DFT results

crystal & space group & method & result \\
\hline
K2TeO3 & P-3 & DFT-r2SCAN & first-order pressure coefficient of the electronic gap -12.6 meV/GPa; calculated derivative of the band gap with respect to ln V 0.34 eV; calculated a$_{V}$ (lowest direct gap) -0.22 eV; bulk modulus of elasticity 26.9 GPa \\
Gd1 K1 O7 Ta2 & P4/mmm & r²SCAN shifted to the HSE06 gap & static index of refraction (electronic only) 1.94; electronic dielectric constant 3.77; index of refraction at 589 nm 1.98; optical anisotropy Δn in the long-wavelength limit 0.046; birefringence (λ = 589 nm) 0.042; Abbe number (ν$_{d}$) 35 \\
Al1 Au5 Ga1 & Imma & DFT-r2SCAN & ε$_{2}$ at 0.5 eV excluding the intraband (Drude) term 146; ε$_{2}$ at 0.75 eV excluding the intraband (Drude) term 81; ε$_{2}$ at 1 eV excluding the intraband (Drude) term 51; ε$_{2}$ at 1.25 eV excluding the intraband (Drude) term 34; ε$_{2}$ at 1.5 eV excluding the intraband (Drude) term 25; ε$_{2}$ at 2 eV excluding the intraband (Drude) term 12 \\
La1 Sn1 Sr1 & P6$_{3}$/mmc & DFT-r2SCAN & D(E$_{F}$) 0.77 per eV per atom \\
NbV5Mo4 & P4/mmm & DFT-r2SCAN & lightness in the CIE L*a*b* color space 82; colour parameter a* -2; CIELAB b* 3; metric chroma C*$_{ab}$ 4 \\
C10H8N2O4 & C2/c & r²SCAN+rVV10 & energy above the convex hull 334 meV/atom; E$_{coh}$ per atom 5.10 eV/atom; crystallographic density D$_{x}$ 1.69 g/cm^3 \\
Cl10 Nb2 O1 Po4 & P-1 & r²SCAN+rVV10 & ⟨q$_{Bader}$⟩(Nb) 2.55 e; ⟨q$_{Bader}$⟩(Po) 0.44 e; ⟨q$_{Bader}$⟩(O) -1.05 e; ⟨q$_{Bader}$⟩(Cl) -0.58 e \\
Mg2In3 & R-3m & DFT-r2SCAN & compression modulus 46 GPa \\
S8 Sb1 Zr3 & R-3m & r²SCAN+rVV10 & abs(C$_{Q}$) for Sb 46.2 MHz; maximum antimony nuclear quadrupole resonance (NQR) frequency 13.9 MHz \\
CH8BeF4LiNO & P2_1/c & r²SCAN+rVV10 & ⟨q$_{Bader}$⟩(F) -0.89 e \\
Ca1 In2 La1 Ni4 & Pmm2 & DFT-r2SCAN & ε$_{2}$ at 3 eV excluding the intraband (Drude) term 11; ε$_{2}$ at 5 eV excluding the intraband (Drude) term 5.6 \\
Mg2 Sn1 Ti1 & P4/mmm & DFT-r2SCAN & stiffness matrix element C$_{11}$ 120 GPa; stiffness matrix element C$_{12}$ 52.7 GPa; stiffness matrix element C$_{13}$ 33.4 GPa; stiffness matrix element C$_{33}$ 127 GPa; stiffness matrix element C$_{44}$ 58.0 GPa; stiffness matrix element C$_{66}$ 69.5 GPa \\